Computed values

Within r2SCAN meta-GGA, rhombohedral Sc4Pd3Au in #166 is found to have a maximum ρλ over the transport axes of 10.3 ×10⁻¹⁶ Ω m².
YMg11Pd in C2/m was studied in r2SCAN meta-GGA, where its maximum ρλ over the transport axes equals 16.3 ×10⁻¹⁶ Ω m².
Within r2SCAN meta-GGA, trigonal Pd2Pt3Zn4 in #164 is found to have a maximum ρλ over the transport axes of 18.6 ×10⁻¹⁶ Ω m².
Within r2SCAN meta-GGA, orthorhombic Rh6Zn5As in #71 is found to have a maximum ρλ over the transport axes of 15.2 ×10⁻¹⁶ Ω m².
Within r2SCAN meta-GGA, orthorhombic Pa3Ni4Si4 in #71 is found to have a maximum ρλ over the transport axes of 25.8 ×10⁻¹⁶ Ω m².
tetragonal Ca5Ag2In in #140 was studied in r2SCAN meta-GGA, where its maximum ρλ over the transport axes equals 29.4 ×10⁻¹⁶ Ω m².
Within r2SCAN meta-GGA, tetragonal Ti2Ru5GaB2 in #127 is found to have a maximum ρλ over the transport axes of 22.9 ×10⁻¹⁶ Ω m².
Within r2SCAN meta-GGA, orthorhombic CaAu3Sb2 in #71 is found to have a maximum ρλ over the transport axes of 41.6 ×10⁻¹⁶ Ω m².